First-principles data

compound	symmetry	theory	net magnetization [μB/atom]
Be2Au	Fd-3m	r2SCAN+rVV10	0.00